Simulation summary

- uncovered (100) face of copper, surface Cu atom (bonded to 12 Cu, and to N of the adsorbate; 1.7 Å below the adsorbate-free surface's top heavy atom) beside adsorbed atomic N, adsorbed at a surface density of 0.99 × 10¹⁴ per cm²: r2SCAN+rVV10 min. Cu-Cu bond distance 2.52 Å, d_max(Cu–Cu) 2.60 Å, d(Cu–N_ads) 2.19 Å